Calculated properties

Calculations on Ba3FeRuO8 in R3m with MS-B86bl yield a spin polarization around the Fermi energy of 1.45 % and a maximum local spin moment of 2.885 μB.
With r2SCAN, we obtain for Fe substituting for Pt in SrMg2Pt in R3m (1 in 8) a spin polarization around the Fermi energy of -4.52 % and a maximum local spin moment of 3.026 μB.